r2SCAN gives a Mo interstitial defect (Moᵢ) in monoclinic hafnia (in its lowest form at each charge) (remark: the spin is unsure; not checked against measurements) a lowest eigenvalue of the elastic dipole tensor in charge state 0 (positive for lattice expansion) of 12.9 eV, an intermediate principal elastic dipole component, charge 0 (sign convention: positive = expansive) of 17.6 eV and a P1 in the 0 charge state (elastic dipole principal values ordered P1 ≥ P2 ≥ P3, positive for dilatation of the crystal) of 26.1 eV.

r2SCAN gives interstitial Mn in HfZrO4 (Pc) (an ordered alloy, in the lowest form on its migration path) (remark: a rival form or path lies close; the supercell may bias an open shell's anisotropy; not checked against measurements) a lowest principal elastic dipole moment at charge +3 and EF = Ev (positive sign: defect expands the lattice) of 13.2 eV, an intermediate principal value of the force dipole tensor (elastic dipole, positive for dilation of the crystal) in the +3 charge state, EF at the valence band top of 16.0 eV and an elastic dipole tensor, max. principal value (q = +3, EF at VBM, > 0 for expansion) of 33.0 eV.

HSE06 gives a substitutional Ni impurity at the La site (Ni_La) in hexagonal lanthana (in its lowest form at each charge) (remark: the supercell may bias an open shell's anisotropy; not checked against measurements) a lowest principal elastic dipole moment at charge -1 and EF = Ev (positive sign: defect expands the lattice) of -5.3 eV, an intermediate principal value of the force dipole tensor (elastic dipole, positive for dilation of the crystal) in the -1 charge state, EF at the valence band top of -3.6 eV and an elastic dipole tensor, max. principal value (q = -1, EF at VBM, > 0 for expansion) of 1.1 eV.

DD-r2SCAN predicts that a substitutional Ni impurity at the Ga site (Ni_Ga) in hexagonal gallium(III) nitride (in its lowest form at each charge) (remark: not checked against measurements) has a lowest eigenvalue of the elastic dipole tensor in charge state 0 (positive for lattice expansion) of -0.9 eV, an intermediate principal elastic dipole component, charge 0 (sign convention: positive = expansive) of -0.9 eV and a P1 in the 0 charge state (elastic dipole principal values ordered P1 ≥ P2 ≥ P3, positive for dilatation of the crystal) of -0.7 eV.